{"formula": "amorphous InGaZnO4 cooled from the melt at 3 K/ps", "case": "O atom (bonded to 1 In, 2 Ga and 1 Zn; 2.49 Å from the defect) at an O vacancy (charge +2; the missing O was bonded to 3 In and 1 Zn; nearest metals In at 2.2 Å, In at 2.3 Å, In at 2.6 Å, Zn at 2.7 Å and Ga at 3.1 Å)", "xc": "r2SCAN meta-GGA", "remark": "not checked against measurements; a learned potential made the glass; without the cell's charged background, about 0.2 eV higher per unit of positive charge; with the core hole its sign may differ", "O 1s binding energy shift without final-state effects, relative to the O average in the defect-free film [eV]": 0.81, "initial-state O 1s core-level binding energy shift relative to the same atom in the defect-free structure [eV]": 0.76}